C15 Ir2Y [Fd-3m], Ag substitutional on Ir, 1 out of 16 by SCAN (remark: doubtful: it includes the strain energy of another functional's geometry) => substitution energy 1.3 eV